Calculated properties

Formula, System, Functional, Remark, Mean length of the stretching bonds [Å]
alpha-cristobalite SiO2 (101) surface carrying 4.9 × 10¹⁴ single silanols/cm², "band of the O-C stretch of CH2 bonded to C and O (mixed with the bend of OH bonded to Si; the higher in wavenumber of 2 such; one mode per cell) at the reacting site after the step O-HfCl3* + glycol → O-HfCl2(OCH2CH2OH)* + HCl (earlier: HfCl4 binds at O-H and loses Cl as HCl), 1.6 nm² supercell", DFT (PBEsol), another conformer than in r2SCAN+rVV10; the product may have lower forms, 1.417